Simulation summary

## Hf4ZnGa(101) [P4/mcc], 8.1 Å thin film
PET-OMat-S (machine-learned potential) results
specific surface energy: 1.71 J/m^2

## CaIr2RhAl4(10-10) [R-3m], 6.1 Å thin film
PET-OMat-S (machine-learned potential) results
specific surface energy: 1.40 J/m^2

## Ti3Ag(100) [P4/nmm], 4.3 Å thin film
HSE06 results
remark: doubtful: it includes the strain energy of another functional's geometry
specific surface energy: 1.85 J/m^2

## Sr2HgAsSb(110) [Cmc21], 8.8 Å thin film
PBEsol results
specific surface energy: 0.75 J/m^2

## Sr2AgAl(010) [P21/m], 11.6 Å thin film
vdW-DF3-opt2 results
remark: doubtful: it includes the strain energy of another functional's geometry
specific surface energy: 0.67 J/m^2

## Y3PdZn3Si2(10-10) [P-62m], 5.9 Å thin film
PBEsol results
specific surface energy: 1.61 J/m^2

## RhPtPd2Ga2 [Pmc21], (110) surface, 10.8 Å film
PBEsol results
specific surface energy: 1.96 J/m^2

## W2IrPt(110) [P4/mmm], 9.6 Å thin film
HSE12s results
remark: doubtful: it includes the strain energy of another functional's geometry
specific surface energy: 3.52 J/m^2

## Mn3Pd7(100) [C2/m], 20.3 Å thin film
r2SCAN results
remark: not the ground state; doubtful: it includes the strain energy of another functional's geometry
specific surface energy: 1.63 J/m^2

## NaGeSb(10-10) [P63mc], 7.0 Å thin film
PET-OMat-S (machine-learned potential) results
specific surface energy: 0.54 J/m^2

## KAgSe(100) [P4/nmm], 4.4 Å thin film
HSEsol results
remark: doubtful: it includes the strain energy of another functional's geometry
specific surface energy: 0.33 J/m^2

## Ni3Sn(100) [I4/mmm], 5.6 Å thin film
HSE06 results
remark: doubtful: it includes the strain energy of another functional's geometry
specific surface energy: 1.81 J/m^2

## Sc4PtNi2Au(10-10) [R-3m], 5.3 Å thin film
HSE03 results
remark: doubtful: it includes the strain energy of another functional's geometry
specific surface energy: 1.40 J/m^2

## Ta2Fe3Ga(10-10) [P63/mmc], 12.5 Å thin film
PBEsol results
specific surface energy: 3.33 J/m^2

## BaTeI(010) [Immm], 13.0 Å thin film
HSE06 results
specific surface energy: 0.09 J/m^2

## SrIr4In6(001) [I-42m], 10.0 Å thin film
optB88-vdW results
remark: doubtful: it includes the strain energy of another functional's geometry
specific surface energy: 1.47 J/m^2

## CuInGa3 [P21/m], (010) surface, 7.8 Å film
PBEsol results
specific surface energy: 0.78 J/m^2

## NbCoP(10-10) [P-62m], 5.2 Å thin film
HISS results
remark: doubtful: it includes the strain energy of another functional's geometry
specific surface energy: 3.00 J/m^2

## Na4InBr5(100) [I4/m], 4.8 Å thin film
PBEsol results
specific surface energy: 0.20 J/m^2

## ScPtIn2(001) [Cmcm], 3.8 Å thin film
r2SCAN+SOC results
remark: doubtful: it includes the strain energy of another functional's geometry
specific surface energy: 1.32 J/m^2

## V2PdAgS4(11-20) [P-3m1], 4.7 Å thin film
PBEsol results
specific surface energy: 1.20 J/m^2

## BaCaZn(110) [P4/mmm], 5.5 Å thin film
LDA results
specific surface energy: 0.74 J/m^2

## CaRhBi [Pnma], (010) surface, 9.3 Å film
PET-OMAD-S (machine-learned potential) results
specific surface energy: 0.72 J/m^2

## CePdSb(11-20) [P63/mmc], 4.6 Å thin film
PET-OMat-S (machine-learned potential) results
specific surface energy: 0.69 J/m^2

## Hf2GaN(10-10) [P63/mmc], 8.3 Å thin film
PET-MAD-S 1.6 (machine-learned potential) results
specific surface energy: 2.48 J/m^2

## Cs2MoO2S2(001) [C2/c], 8.7 Å thin film
LDA results
specific surface energy: 0.24 J/m^2

## V2Mn3Al(101) [P4/mmm], 8.2 Å thin film
MACE-MPA-0 (machine-learned potential) results
specific surface energy: 2.73 J/m^2

## Y3AgAl3Ge2(10-10) [P-62m], 18.1 Å thin film
BLYP results
remark: doubtful: it includes the strain energy of another functional's geometry
specific surface energy: 0.66 J/m^2

## Hf4NiGe4(110) [C2/m], 13.8 Å thin film
r2SCAN results
specific surface energy: 2.13 J/m^2

## SrLa3Zn2 [P4/mmm], (101) surface, 14.5 Å film
HSE06 results
remark: doubtful: it includes the strain energy of another functional's geometry
specific surface energy: 0.79 J/m^2

## CaNiSiGe2(100) [I4mm], 4.2 Å thin film
PBEsol results
specific surface energy: 1.01 J/m^2

## Cd2HgO3(11-20) [R-3m], 6.8 Å thin film
r2SCAN+rVV10 results
specific surface energy: 0.93 J/m^2